crystal, system, method, remark, O 1s BE shift (initial state only) vs. mean O BE of the defect-free film [eV], initial-state ΔBE(O 1s) vs. the same atom without the defect [eV]
low-density amorphous structure of InGaZnO4 at 5.53 grams per cubic centimetre, "O atom (bonded to 1 In and 2 Ga; 2.55 Å from the defect) at an O vacancy (charge +2; the missing O was bonded to 2 Ga and 3 Zn; nearest metals Zn at 2.1 Å, Ga at 2.2 Å, Zn at 2.4 Å, Zn at 2.4 Å and Ga at 2.8 Å)", r²SCAN, "not checked against measurements; a learned potential made the glass; includes a lasting rearrangement of the glass; without the cell's charged background, about 0.2 eV higher per unit of positive charge; with the core hole its sign may differ", 0.39, 0.17